Relaxed structures from a DFT study of a regular Ga atom (as a self-trapping site) near the interface of amorphous SiO2 on amorphous InGaZnO4

They can include metastable forms and reference structures, such as a clean host or a free molecule. Learned potentials proposed many of the starting structures, and made any amorphous part.

A periodic cell (Ga20In20O150Si35Zn20, charge +1, net moment 1 μB), relaxed in r2SCAN:
245
Lattice="11 0 0 0 11 0 0 0 26.3236" pbc="T T T"
O 6.878 4.548 0.005
Si 9.337 10.1 0.101
O 4.731 10.284 0.138
O 7.64 9.975 0.171
O 6.718 1.894 0.411
O 9.77 0.562 0.499
O 1.566 7.464 0.539
Zn 8.837 2.158 0.617
O 4.644 3.755 0.592
Zn 0.46 5.783 0.596
Ga 6.291 0.154 0.74
O 2.152 2.496 0.753
O 2.068 10.405 0.834
In 5.422 5.803 0.949
O 9.557 6.019 1.026
O 10.024 9.035 1.149
O 6.661 7.479 1.173
In 8.658 7.589 1.911
Ga 0.936 8.749 1.889
Zn 3.02 3.878 1.976
In 1.885 1.002 2.216
O 9.075 3.232 2.204
O 1.081 4.736 2.212
O 6.075 10.804 2.512
O 4.322 5.416 2.699
Zn 4.622 9.397 2.68
O 2.721 8.47 2.843
Ga 10.712 3.62 2.89
O 10.971 7.502 3.094
O 6.034 2.857 3.199
O 0.738 10.264 3.165
O 3.511 10.944 3.338
O 0.491 2.043 3.402
Zn 7.882 2.471 3.47
O 3.178 2.556 3.459
Zn 3.685 7.009 3.748
O 8.181 8.559 3.696
Ga 5.571 4.525 3.805
O 7.034 5.643 3.929
Zn 0.823 5.931 3.884
Zn 7.41 10.296 3.887
In 5.039 1.22 4.011
Ga 2.256 9.841 4.163
O 8.567 0.832 4.261
O 5.152 8.246 4.254
O 10.382 4.546 4.526
In 10.651 0.617 4.699
In 9.977 8.185 4.808
O 2.427 6.161 4.943
Zn 6.843 7.42 4.871
Ga 2.564 2.23 5.17
O 6.167 10.916 5.307
O 1.771 0.583 5.433
In 8.424 4.951 5.374
O 4.787 4.613 5.471
O 7.29 3.176 5.64
O 2.687 9.021 5.724
O 10.631 9.833 5.79
O 4.273 1.913 5.942
O 8.604 6.971 5.89
Zn 5.024 9.326 5.968
O 0.197 7.003 6.132
O 10.081 1.884 6.339
O 1.88 3.567 6.301
Zn 10.874 3.669 6.35
Ga 3.167 5.001 6.284
In 7.896 1.243 6.373
Ga 1.903 7.536 6.51
Ga 5.645 3.518 6.749
O 6.215 7.954 6.936
O 9.423 4.771 7.315
In 2.032 10.5 7.264
O 8.219 10.498 7.433
O 3.023 6.401 7.453
Ga 9.996 6.63 7.528
O 4.271 10.172 7.595
Ga 4.54 0.989 7.66
O 6.153 1.855 7.691
O 6.56 4.902 7.747
Zn 10.077 9.823 7.658
O 4.003 3.916 7.899
Ga 7.528 8.849 7.853
O 1.57 8.627 8.181
O 2.793 1.269 8.292
Zn 10.359 1.662 8.335
O 9.208 8.13 8.336
Ga 2.388 3.059 8.423
Zn 5.655 6.639 8.353
O 0.356 0.023 8.456
O 8.487 2.209 8.564
Ga 7.979 4.031 8.603
O 0.553 3.255 8.735
O 0.341 6.15 8.807
In 2.271 6.96 9.396
Ga 6.847 1.476 9.535
O 4.34 7.663 9.482
O 6.85 9.165 9.56
Ga 10.782 4.652 9.7
O 5.085 0.714 9.781
Zn 4.838 4.143 9.776
In 4.771 9.63 9.753
O 6.606 3.312 10.031
O 8.937 4.895 9.959
Zn 0.932 9.634 9.951
O 3.12 3.077 10.239
O 6.3 6.2 10.404
O 3.519 5.581 10.554
O 2.831 10.108 10.727
O 10.259 10.305 10.725
In 3.078 1.13 10.822
In 8.412 9.425 10.861
O 7.729 0.782 11.067
O 1.388 8.017 11.095
Ga 7.936 5.926 11.17
O 0.599 4.993 11.319
Ga 4.774 6.79 11.28
O 9.871 2.631 11.39
Ga 10.475 0.9 11.644
Zn 2.459 4.298 11.564
O 8.995 7.349 11.634
In 7.858 2.858 11.814
O 1.223 1.459 11.872
O 4.752 8.536 12.04
In 0.175 6.891 12.352
O 5.732 2.637 12.504
O 7.59 4.797 12.59
Zn 10.867 3.797 12.69
In 2.687 8.975 12.708
O 7.523 9.413 12.758
O 3.595 1.1 12.938
O 4.534 5.821 13.07
Zn 7.867 0.291 13.248
O 9.898 0.064 13.269
O 2.166 6.979 13.447
Si 5.056 1.483 13.484
O 2.39 4.284 13.456
Ga 5.744 9.185 13.543
O 5.916 0.137 13.631
O 10.274 5.48 13.626
Zn 8.511 7.911 13.582
O 10.416 8.419 13.637
In 5.944 4.419 13.841
O 1.326 10.259 13.809
In 1.718 1.493 13.936
O 8.213 2.124 13.893
Si 3.072 5.697 13.907
Si 10.751 9.926 14.091
O 10.88 2.585 14.181
O 6.639 7.792 14.476
O 4.041 9.257 14.503
O 5.105 2.607 14.674
Si 9.423 2.518 14.923
Si 9.771 5.431 15.161
O 8.67 6.643 15.366
O 9.07 4.011 15.458
O 3.447 5.689 15.486
O 6.368 5.309 15.563
O 10.243 10.053 15.627
Si 7.028 6.742 15.669
O 2.378 1.861 15.781
O 0.026 5.638 16.135
Si 4.034 9.651 16.101
O 9.573 1.533 16.186
O 5.308 10.63 16.278
O 2.707 10.408 16.62
O 7.821 10.687 16.589
Si 9.407 10.993 16.647
O 4.393 3.706 16.987
Si 3.598 5.105 16.996
O 4.285 8.385 17.049
Si 2.496 0.965 17.101
O 6.714 7.349 17.126
Si 6.438 0.173 17.286
O 6.27 1.784 17.382
O 2.101 4.914 17.604
Si 0.577 5.461 17.635
Si 4.932 2.531 17.945
Si 5.287 7.451 17.907
O 1.188 1.086 18.034
O 3.755 1.42 18.031
O 4.477 6.059 17.98
O 9.952 10.744 18.137
O 0.548 6.946 18.283
O 10.609 4.48 18.489
O 6.318 10.558 18.776
Si 10.941 0.72 18.976
O 10.052 2.029 19.319
O 5.316 3.133 19.398
O 5.698 8.066 19.354
O 2.558 8.026 19.647
Si 1.087 7.346 19.74
Si 10.348 3.539 19.782
Si 5.78 9.592 19.945
O 0.448 0.01 20.324
O 3.118 4.105 20.436
O 4.25 9.915 20.379
O 0.095 8.4 20.461
O 1.212 6.006 20.628
O 0.672 3.464 20.7
Si 4.692 3.882 20.673
O 9.126 4.102 20.709
O 5.314 5.364 20.898
Si 3.27 8.753 20.918
Si 1.746 4.572 21.122
Si 0.577 9.723 21.28
O 6.648 9.764 21.29
O 4.024 7.61 21.795
O 2.105 9.476 21.772
O 4.934 3.011 22.012
Si 5.025 6.385 22.119
Si 8.812 3.96 22.291
O 7.516 3.036 22.538
O 6.47 6.978 22.49
O 10.713 9.942 22.603
O 1.921 4.689 22.717
Si 6.669 10.365 22.814
O 6.006 0.84 22.883
O 8.897 8.06 22.87
Si 6.077 2.438 22.998
O 10.144 3.41 23.025
O 8.54 5.412 23.029
O 8.241 10.61 23.149
Si 7.868 6.887 23.251
O 4.387 5.518 23.361
Si 9.398 9.524 23.399
Si 2.929 5.027 23.919
O 5.992 9.383 23.884
O 5.757 2.898 24.525
Si 10.563 3.423 24.594
O 2.375 6.317 24.748
O 0.727 2.331 24.845
O 2.967 3.665 24.813
O 7.612 6.933 24.865
O 9.744 9.502 24.972
O 2.838 9.064 25.103
O 2.981 0.897 25.165
O 10.903 4.913 25.193
O 9.125 3.16 25.344
Si 2.236 2.346 25.454
In 8.713 5.26 25.661
Si 2.764 7.55 25.727
In 6.192 8.443 25.657
Si 3.142 10.449 25.931
Si 5.94 3.213 26.099
O 4.32 7.267 26.207

A periodic cell (Ga20In20O150Si35Zn20, charge +2), relaxed in r2SCAN:
245
Lattice="11 0 0 0 11 0 0 0 26.3236" pbc="T T T"
O 6.883 4.538 -0.001
Si 9.316 10.091 0.115
O 4.725 10.27 0.138
O 7.625 9.965 0.182
O 6.72 1.889 0.421
O 9.748 0.553 0.531
O 1.555 7.462 0.525
Zn 8.828 2.16 0.629
O 4.648 3.748 0.589
Zn 0.449 5.782 0.581
Ga 6.281 0.151 0.733
O 2.163 2.495 0.745
O 2.06 10.395 0.827
In 5.409 5.796 0.916
O 9.538 6.013 1.003
O 6.618 7.49 1.177
O 10.004 9.032 1.17
In 8.616 7.577 1.88
Ga 0.937 8.742 1.869
Zn 3.025 3.87 1.965
In 1.894 0.999 2.201
O 9.061 3.225 2.221
O 1.077 4.731 2.199
O 6.075 10.798 2.51
O 4.323 5.415 2.687
Zn 4.633 9.382 2.654
O 2.751 8.459 2.827
Ga 10.713 3.618 2.88
O 0.002 7.492 3.084
O 6.026 2.855 3.19
O 0.746 10.244 3.163
O 3.521 10.934 3.327
O 0.475 2.026 3.364
O 3.165 2.544 3.455
Zn 7.874 2.49 3.508
Zn 3.698 6.997 3.739
O 8.181 8.553 3.678
Ga 5.571 4.527 3.79
O 7.034 5.644 3.937
Zn 0.845 5.918 3.864
Zn 7.423 10.292 3.86
In 5.041 1.213 3.999
Ga 2.274 9.823 4.14
O 8.571 0.829 4.268
O 5.165 8.24 4.268
O 10.391 4.537 4.522
In 10.667 0.605 4.669
In 9.991 8.183 4.771
O 2.437 6.157 4.945
Zn 6.858 7.419 4.879
Ga 2.575 2.218 5.175
O 6.194 10.899 5.29
O 1.764 0.572 5.424
In 8.428 4.948 5.38
O 4.789 4.591 5.459
O 7.321 3.156 5.603
O 2.67 9.018 5.715
O 10.556 9.848 5.782
O 4.279 1.888 5.931
O 8.613 6.973 5.863
Zn 5.047 9.319 5.965
O 0.201 7.025 6.118
O 10.124 1.864 6.34
O 1.893 3.562 6.301
Zn 10.894 3.672 6.33
Ga 3.182 4.989 6.289
In 7.92 1.226 6.369
Ga 1.919 7.515 6.484
Ga 5.66 3.512 6.737
O 6.239 7.948 6.941
O 9.463 4.78 7.304
In 2.036 10.493 7.254
O 3.04 6.404 7.445
Ga 10.013 6.639 7.513
O 8.169 10.531 7.548
O 6.164 1.837 7.634
Zn 10.041 9.833 7.643
O 4.285 10.148 7.568
Ga 4.539 0.97 7.665
O 6.601 4.911 7.685
O 4.029 3.915 7.906
Ga 7.526 8.837 7.908
O 1.583 8.646 8.195
O 2.779 1.256 8.254
Zn 10.381 1.676 8.34
Zn 5.655 6.603 8.347
O 9.228 8.135 8.31
Ga 2.418 3.046 8.44
O 0.33 0.008 8.476
O 8.524 2.228 8.489
Ga 7.983 4.037 8.604
O 0.579 3.251 8.758
O 0.37 6.165 8.784
Ga 6.861 1.445 9.425
In 2.291 6.964 9.39
O 4.364 7.624 9.485
O 6.855 9.057 9.627
O 5.081 0.69 9.706
Ga 10.782 4.68 9.656
Zn 4.874 4.128 9.826
In 4.779 9.598 9.757
O 6.653 3.274 9.949
O 8.947 4.914 9.941
Zn 0.934 9.626 9.946
O 3.165 3.054 10.243
O 6.246 6.053 10.431
O 3.453 5.579 10.578
O 2.84 10.111 10.719
O 10.331 10.32 10.81
O 7.718 0.682 10.9
In 3.142 1.123 10.907
In 8.402 9.536 10.911
O 1.369 8.022 11.079
Ga 7.909 5.861 11.207
O 0.531 4.976 11.326
Ga 4.758 6.731 11.32
O 9.796 2.534 11.397
Zn 2.369 4.267 11.518
O 8.93 7.331 11.658
Ga 10.586 0.897 11.78
In 7.772 2.702 11.808
O 1.28 1.599 11.923
O 4.755 8.504 12.036
O 5.741 2.515 12.374
In 0.155 6.906 12.357
Zn 10.602 3.841 12.62
O 7.617 4.67 12.592
In 2.689 8.957 12.724
O 7.574 9.463 12.846
O 3.611 1.087 13.001
O 4.551 5.714 13.067
O 9.897 0.047 13.336
O 2.427 4.168 13.446
O 2.181 6.875 13.375
Si 5.097 1.511 13.512
Ga 5.731 9.181 13.541
Zn 7.906 0.217 13.644
O 10.239 5.502 13.638
Zn 8.504 7.88 13.587
O 5.935 0.122 13.652
O 10.396 8.401 13.665
O 1.341 10.2 13.73
In 1.898 2.004 13.948
In 5.952 4.25 13.874
Si 3.096 5.62 13.893
O 8.203 2.092 13.982
O 10.842 2.661 14.121
Si 10.809 9.901 14.118
O 6.62 7.723 14.373
O 4.056 9.224 14.504
O 5.064 2.548 14.735
Si 9.448 2.541 14.963
Si 9.751 5.451 15.185
O 8.637 6.651 15.377
O 9.062 4.025 15.494
O 6.352 5.281 15.538
O 3.411 5.638 15.475
Si 6.982 6.721 15.625
O 10.315 10.045 15.662
O 2.166 2.026 15.918
O 0.012 5.675 16.142
Si 4.028 9.691 16.086
O 9.691 1.548 16.201
O 5.355 10.594 16.265
O 2.713 10.521 16.494
O 7.866 10.759 16.477
Si 9.467 0.007 16.65
O 4.395 3.733 17.042
Si 3.574 5.105 17.009
O 6.623 7.409 17.03
Si 2.459 1.014 17.121
O 4.191 8.45 17.089
Si 6.481 0.18 17.251
O 6.287 1.783 17.377
O 2.075 4.924 17.612
Si 0.561 5.494 17.646
Si 4.949 2.53 17.945
Si 5.233 7.497 17.879
O 3.766 1.422 18.002
O 4.437 6.102 17.958
O 1.215 1.002 18.143
O 9.921 10.755 18.165
O 0.555 6.979 18.291
O 10.576 4.522 18.492
O 6.419 10.536 18.733
Si 10.907 0.72 19.029
O 10.039 2.058 19.302
O 5.715 8.074 19.319
O 5.34 3.096 19.414
O 2.583 8.069 19.628
Si 1.125 7.366 19.741
Si 10.328 3.567 19.777
Si 5.832 9.599 19.909
O 4.304 9.948 20.334
O 0.335 0.03 20.411
O 3.115 4.038 20.417
O 0.137 8.4 20.495
O 1.285 6.013 20.601
O 0.653 3.488 20.689
Si 4.693 3.86 20.668
O 9.113 4.124 20.72
O 5.274 5.363 20.875
Si 3.309 8.803 20.887
Si 1.761 4.562 21.1
Si 0.597 9.728 21.317
O 6.69 9.759 21.262
O 2.155 9.549 21.736
O 4.05 7.651 21.77
O 4.939 3.016 22.025
Si 5.019 6.398 22.091
Si 8.813 3.961 22.301
O 6.483 6.955 22.455
O 7.52 3.039 22.55
O 1.929 4.676 22.698
O 10.782 9.873 22.682
Si 6.707 10.361 22.786
O 6.036 0.832 22.862
O 8.904 8.043 22.886
Si 6.084 2.428 22.994
O 10.145 3.398 23.027
O 8.544 5.401 23.078
O 8.283 10.602 23.123
O 4.38 5.547 23.348
Si 7.857 6.883 23.253
Si 9.418 9.502 23.413
Si 2.929 5.03 23.899
O 6.028 9.38 23.858
O 5.757 2.871 24.528
Si 10.571 3.406 24.591
O 2.355 6.311 24.734
O 0.74 2.322 24.842
O 2.975 3.671 24.805
O 7.578 6.932 24.866
O 9.724 9.489 24.996
O 2.83 9.062 25.09
O 2.991 0.894 25.165
O 10.899 4.902 25.188
Si 2.251 2.347 25.444
O 9.141 3.142 25.358
In 8.707 5.253 25.62
In 6.169 8.445 25.637
Si 2.75 7.544 25.705
Si 3.135 10.442 25.921
Si 5.944 3.203 26.094
O 4.306 7.26 26.185

A periodic cell (Ga20In20O150Si35Zn20, charge -1, net moment 1 μB), relaxed in r2SCAN:
245
Lattice="11 0 0 0 11 0 0 0 26.3236" pbc="T T T"
O 4.77 10.32 0.03
Si 9.322 10.08 0.107
O 7.631 9.986 0.162
O 9.778 0.556 0.41
O 6.738 1.903 0.398
O 1.549 7.493 0.508
Zn 8.854 2.15 0.621
O 4.646 3.748 0.567
Zn 0.465 5.79 0.595
Ga 6.29 0.17 0.734
O 2.161 2.524 0.726
O 2.124 10.46 0.805
In 5.407 5.809 0.944
O 9.565 6.03 1.006
O 6.662 7.474 1.151
O 9.997 9.042 1.182
In 8.646 7.562 1.945
Ga 0.914 8.718 1.922
Zn 2.999 3.895 1.99
In 1.909 1.017 2.204
O 9.045 3.249 2.183
O 1.07 4.746 2.2
O 6.069 10.79 2.492
O 4.299 5.407 2.684
Zn 4.636 9.377 2.715
O 2.7 8.459 2.834
Ga 10.691 3.627 2.868
O 10.946 7.482 3.098
O 0.739 10.257 3.137
O 6.008 2.859 3.163
O 0.445 2.023 3.316
O 3.525 10.931 3.326
O 3.143 2.542 3.444
Zn 7.866 2.501 3.489
Zn 3.664 6.999 3.747
O 8.163 8.553 3.71
Ga 5.567 4.527 3.792
O 7.028 5.648 3.918
Zn 0.802 5.918 3.92
Zn 7.411 10.297 3.877
In 5.046 1.216 4.011
O 8.565 0.836 4.237
Ga 2.253 9.851 4.154
O 5.136 8.221 4.26
O 10.372 4.537 4.51
In 10.649 0.619 4.662
In 9.965 8.192 4.82
O 2.423 6.147 4.944
Zn 6.833 7.411 4.898
Ga 2.568 2.226 5.178
O 6.166 10.895 5.288
O 1.763 0.574 5.391
In 8.41 4.948 5.389
O 4.777 4.595 5.457
O 7.294 3.156 5.584
O 2.664 9.02 5.711
O 10.61 9.851 5.789
O 4.269 1.904 5.923
O 8.607 6.965 5.896
Zn 5.029 9.32 5.968
O 0.205 7.004 6.118
O 10.118 1.868 6.317
O 1.877 3.57 6.288
Zn 10.878 3.662 6.334
Ga 3.167 4.992 6.291
In 7.928 1.238 6.363
Ga 1.908 7.536 6.52
Ga 5.646 3.51 6.738
O 6.211 7.939 6.935
In 1.995 10.499 7.25
O 9.459 4.769 7.308
O 3.04 6.402 7.451
Ga 10.003 6.631 7.516
O 8.173 10.5 7.481
O 6.146 1.829 7.623
O 4.251 10.15 7.577
Ga 4.516 0.971 7.664
O 6.601 4.912 7.669
Zn 10.042 9.835 7.657
O 4.017 3.914 7.911
Ga 7.521 8.819 7.879
O 2.757 1.27 8.214
O 1.587 8.625 8.186
Zn 10.375 1.668 8.344
Zn 5.645 6.599 8.344
O 9.221 8.13 8.317
O 0.329 0.004 8.477
O 8.501 2.215 8.466
Ga 2.407 3.044 8.455
Ga 7.976 4.026 8.6
O 0.57 3.251 8.763
O 0.362 6.164 8.793
Ga 6.841 1.455 9.415
In 2.288 6.96 9.405
O 4.36 7.621 9.498
O 6.837 9.074 9.591
O 5.049 0.71 9.699
Ga 10.78 4.675 9.665
In 4.761 9.608 9.724
Zn 4.856 4.118 9.836
O 6.637 3.291 9.933
O 8.945 4.891 9.945
Zn 0.943 9.646 9.973
O 3.147 3.043 10.255
O 6.271 6.077 10.44
O 3.473 5.565 10.596
O 2.852 10.114 10.744
O 7.689 0.688 10.875
In 8.378 9.599 10.863
O 10.326 10.31 10.855
In 3.162 1.124 10.959
O 1.389 8.005 11.098
Ga 7.923 5.843 11.219
O 0.536 4.97 11.334
Ga 4.775 6.733 11.316
O 9.779 2.519 11.419
Zn 2.367 4.265 11.534
O 8.97 7.292 11.659
Ga 10.581 0.891 11.796
In 7.745 2.681 11.793
O 1.28 1.59 11.955
O 4.758 8.491 12.052
In 0.138 6.904 12.343
O 5.722 2.51 12.362
Zn 10.578 3.832 12.616
O 7.617 4.651 12.601
In 2.693 8.932 12.716
O 7.568 9.463 12.79
O 3.611 1.108 13.053
O 4.567 5.717 13.091
O 9.934 0.063 13.393
O 2.182 6.865 13.404
Si 5.114 1.533 13.541
O 2.451 4.165 13.47
Zn 8.509 7.902 13.537
Ga 5.76 9.197 13.517
Zn 7.915 0.221 13.596
O 10.234 5.497 13.648
O 5.937 0.129 13.659
O 10.402 8.393 13.69
O 1.372 10.163 13.766
In 5.956 4.218 13.893
Si 3.112 5.622 13.9
In 1.899 2.018 13.973
O 8.216 2.098 13.995
Si 10.831 9.891 14.132
O 10.859 2.685 14.152
O 6.66 7.768 14.41
O 4.083 9.214 14.512
O 5.1 2.528 14.791
Si 9.457 2.539 14.966
Si 9.754 5.444 15.188
O 8.658 6.641 15.427
O 9.078 4.018 15.533
O 6.349 5.305 15.537
O 3.412 5.648 15.495
Si 7.005 6.731 15.625
O 10.357 10.028 15.695
O 2.117 2.019 15.957
O 0.037 5.666 16.133
Si 4.055 9.691 16.075
O 9.702 1.544 16.215
O 5.375 10.6 16.283
O 2.741 10.515 16.506
O 7.893 10.742 16.512
Si 9.495 0.001 16.649
Si 3.592 5.118 17.017
Si 2.476 1.007 17.126
O 4.401 3.744 17.069
O 6.652 7.403 17.052
O 4.218 8.46 17.099
Si 6.506 0.184 17.251
O 6.322 1.787 17.395
O 2.095 4.944 17.642
Si 0.578 5.5 17.631
Si 4.97 2.526 17.933
Si 5.258 7.501 17.875
O 3.795 1.416 17.999
O 4.449 6.114 17.976
O 1.277 0.951 18.212
O 9.947 10.751 18.174
O 0.555 6.991 18.277
O 10.593 4.536 18.492
O 6.436 10.548 18.742
Si 10.933 0.706 19.038
O 10.078 2.058 19.29
O 5.728 8.079 19.327
O 5.36 3.083 19.414
O 2.59 8.101 19.601
Si 1.142 7.378 19.716
Si 10.347 3.568 19.763
Si 5.853 9.604 19.906
O 4.326 9.957 20.343
O 3.128 4.017 20.424
O 0.298 0.029 20.451
O 0.153 8.395 20.492
O 1.329 6.024 20.568
O 0.664 3.507 20.687
Si 4.709 3.844 20.664
O 9.117 4.104 20.694
O 5.281 5.351 20.866
Si 3.322 8.811 20.869
Si 1.781 4.574 21.091
Si 0.603 9.719 21.329
O 6.72 9.768 21.252
O 4.046 7.641 21.74
O 2.169 9.558 21.72
O 4.957 2.998 22.018
Si 5.025 6.397 22.074
Si 8.822 3.959 22.28
O 6.486 6.962 22.419
O 7.536 3.024 22.527
O 1.936 4.719 22.685
O 10.815 9.826 22.711
O 8.903 8.036 22.841
Si 6.745 10.354 22.783
O 6.067 0.822 22.866
Si 6.103 2.422 22.997
O 10.155 3.416 23.009
O 8.539 5.408 23.004
O 8.326 10.6 23.102
Si 7.858 6.878 23.227
O 4.387 5.555 23.331
Si 9.43 9.472 23.418
O 6.084 9.348 23.834
Si 2.929 5.071 23.898
O 5.771 2.88 24.515
Si 10.573 3.441 24.583
O 2.37 6.37 24.702
O 0.749 2.358 24.812
O 2.973 3.712 24.791
O 7.588 6.92 24.832
O 9.704 9.413 24.997
O 3.002 0.941 25.113
O 2.839 9.1 25.073
O 10.913 4.934 25.166
O 9.144 3.169 25.339
Si 2.254 2.381 25.435
In 8.711 5.268 25.66
Si 2.755 7.589 25.707
In 6.19 8.46 25.654
Si 3.166 10.493 25.891
Si 5.949 3.215 26.092
O 4.306 7.286 26.188
O 6.873 4.558 26.3

A periodic cell (Ga20In20O150Si35Zn20), relaxed in r2SCAN:
245
Lattice="11 0 0 0 11 0 0 0 26.3236" pbc="T T T"
O 6.881 4.563 0.019
Si 9.306 10.101 0.095
O 4.721 10.317 0.118
O 7.613 9.992 0.175
O 9.75 0.58 0.4
O 6.713 1.915 0.402
O 1.555 7.505 0.525
Zn 8.84 2.177 0.611
O 4.634 3.783 0.569
Zn 0.471 5.812 0.555
Ga 6.273 0.182 0.732
O 2.156 2.538 0.732
O 2.066 10.451 0.838
In 5.411 5.825 0.933
O 9.573 6.063 0.99
O 6.672 7.482 1.147
O 10.002 9.082 1.179
In 8.662 7.589 1.931
Ga 0.921 8.775 1.902
Zn 3.017 3.913 1.98
In 1.921 1.052 2.216
O 9.06 3.302 2.155
O 1.094 4.789 2.175
O 6.077 10.83 2.503
O 4.318 5.45 2.684
Zn 4.633 9.423 2.682
Ga 10.712 3.673 2.832
O 2.712 8.503 2.829
O 10.942 7.551 3.104
O 6.008 2.897 3.155
O 0.726 10.272 3.202
O 0.44 2.058 3.282
O 3.536 10.968 3.344
O 3.15 2.558 3.435
Zn 7.876 2.582 3.465
Zn 3.675 7.038 3.744
O 8.158 8.584 3.677
Ga 5.591 4.57 3.783
Zn 7.461 10.349 3.844
O 7.052 5.697 3.889
Zn 0.834 5.99 3.867
In 5.079 1.244 4.023
O 8.568 0.916 4.203
O 5.137 8.276 4.244
Ga 2.276 9.876 4.158
O 10.391 4.628 4.448
In 10.66 0.67 4.649
In 9.96 8.292 4.815
O 2.424 6.212 4.941
Zn 6.841 7.455 4.87
Ga 2.598 2.238 5.183
O 6.245 10.921 5.297
O 1.748 0.599 5.42
O 4.817 4.666 5.446
In 8.446 5 5.36
O 7.344 3.225 5.535
O 2.631 9.072 5.731
O 4.293 1.906 5.914
O 8.618 7.004 5.871
Zn 5.048 9.369 5.943
O 10.147 10.028 5.851
O 0.189 7.16 6.13
O 10.169 1.996 6.23
O 1.906 3.628 6.195
Zn 10.948 3.786 6.242
In 7.987 1.282 6.32
Ga 3.183 5.035 6.274
Ga 1.904 7.592 6.553
Ga 5.684 3.571 6.723
O 6.222 7.985 6.899
O 9.517 4.822 7.268
In 2.095 10.58 7.302
O 2.963 6.41 7.468
Ga 9.96 6.721 7.488
O 6.228 1.929 7.561
O 4.283 10.183 7.552
Ga 4.649 0.993 7.719
O 6.654 4.925 7.713
Zn 9.977 9.994 7.822
O 7.952 10.73 7.846
O 4.077 4.019 7.853
Ga 7.451 8.917 7.894
Zn 10.577 1.843 8.21
O 1.631 8.707 8.224
O 2.887 1.345 8.271
Zn 5.649 6.618 8.341
O 9.158 8.24 8.27
O 0.391 0.126 8.439
O 8.661 2.212 8.378
Ga 2.574 3.131 8.54
Ga 8.047 3.978 8.575
O 0.732 3.386 8.765
O 0.277 6.311 8.811
Ga 7.138 1.226 9.269
In 2.243 6.987 9.439
O 4.35 7.588 9.485
O 5.311 0.606 9.614
Ga 10.803 4.767 9.644
O 6.769 8.842 9.615
In 4.749 9.581 9.76
O 6.836 3.105 9.901
Zn 5.143 4.064 9.862
O 8.947 4.912 9.904
Zn 1.011 9.66 9.98
O 3.485 3.116 10.231
O 6.113 5.833 10.461
O 10.177 10.056 10.51
O 3.228 5.676 10.744
O 2.873 10.241 10.713
O 7.924 0.552 10.897
In 8.365 9.088 10.877
In 3.235 1.238 11.028
O 9.752 2.462 11.243
Ga 7.836 5.689 11.214
O 1.41 8.071 11.164
Ga 9.816 0.652 11.325
O 0.541 4.968 11.309
Ga 4.663 6.679 11.339
Zn 2.395 4.134 11.603
O 8.836 7.149 11.668
In 7.694 2.624 11.823
O 1.549 2.228 11.936
O 4.728 8.471 12.034
O 5.657 2.341 12.3
Zn 10.845 3.528 12.447
In 0.292 6.796 12.427
O 7.514 4.561 12.619
In 2.701 9.002 12.752
O 7.547 9.312 12.793
O 3.604 0.907 13.112
O 4.588 5.737 13.13
O 9.838 10.972 13.083
Si 5.103 1.405 13.537
O 2.218 6.935 13.493
O 10.406 8.38 13.545
Ga 5.745 9.092 13.54
Zn 7.896 0.091 13.603
O 2.486 4.237 13.591
O 10.261 5.411 13.595
Zn 8.522 7.775 13.6
O 5.958 0.023 13.671
O 1.311 10.261 13.65
O 8.21 2.003 13.929
In 5.881 4.166 13.933
Si 10.771 9.915 13.935
In 1.947 2.047 13.999
Si 3.143 5.68 13.973
O 10.848 2.591 14.12
O 6.604 7.694 14.47
O 4.063 9.174 14.532
O 5.084 2.443 14.757
Si 9.437 2.502 14.902
Si 9.767 5.373 15.12
O 8.659 6.586 15.353
O 9.039 3.975 15.453
O 10.22 10.081 15.47
O 6.377 5.21 15.57
O 3.485 5.74 15.558
Si 7.004 6.649 15.653
O 2.117 1.966 15.972
O 0.019 5.598 16.11
Si 4.057 9.651 16.1
O 9.646 1.545 16.187
O 5.344 10.607 16.282
O 2.731 10.454 16.542
O 7.856 10.722 16.497
Si 9.458 10.992 16.566
Si 2.483 0.961 17.144
O 4.382 3.729 17.054
Si 3.602 5.126 17.054
O 6.701 7.296 17.102
O 4.288 8.42 17.109
Si 6.482 0.18 17.252
O 6.315 1.786 17.39
O 2.091 4.944 17.634
Si 0.556 5.455 17.613
Si 4.959 2.519 17.93
Si 5.303 7.454 17.912
O 3.804 1.39 18.001
O 4.467 6.082 18.046
O 9.997 10.694 18.052
O 1.296 0.929 18.24
O 0.495 6.944 18.265
O 10.594 4.467 18.469
O 6.416 10.541 18.742
Si 10.915 0.653 18.989
O 10.052 1.999 19.254
O 5.341 3.084 19.41
O 5.763 8.062 19.352
O 2.534 8.056 19.58
Si 10.337 3.504 19.74
Si 1.088 7.328 19.705
Si 5.825 9.599 19.906
O 4.279 9.922 20.291
O 3.111 4.005 20.436
O 0.219 10.957 20.406
O 0.102 8.334 20.501
O 1.278 5.974 20.555
O 0.649 3.446 20.679
Si 4.693 3.84 20.662
O 9.109 4.053 20.671
Si 3.274 8.784 20.832
O 5.27 5.345 20.867
Si 1.746 4.535 21.089
Si 0.553 9.675 21.306
O 6.655 9.793 21.273
O 4.007 7.629 21.719
O 2.126 9.536 21.686
O 4.946 3 22.021
Si 4.993 6.396 22.062
Si 8.81 3.947 22.257
O 6.443 6.976 22.432
O 7.529 3.012 22.531
O 1.899 4.705 22.687
O 10.784 9.813 22.701
O 8.867 8.036 22.841
Si 6.706 10.368 22.802
O 6.035 0.836 22.919
Si 6.09 2.436 23.005
O 10.145 3.423 23.002
O 8.515 5.404 22.964
O 8.29 10.598 23.11
Si 7.831 6.866 23.207
O 4.354 5.556 23.323
Si 9.399 9.47 23.409
Si 2.903 5.061 23.889
O 6.04 9.37 23.864
O 5.766 2.926 24.521
Si 10.556 3.447 24.573
O 2.357 6.354 24.726
O 0.724 2.361 24.829
O 2.957 3.702 24.788
O 7.569 6.9 24.82
O 9.674 9.416 24.994
O 2.823 9.102 25.096
O 2.973 0.929 25.151
O 10.896 4.942 25.16
O 9.122 3.186 25.328
Si 2.233 2.382 25.439
In 6.202 8.451 25.646
In 8.705 5.278 25.656
Si 2.753 7.584 25.712
Si 3.131 10.486 25.927
Si 5.939 3.236 26.097
O 4.31 7.294 26.187
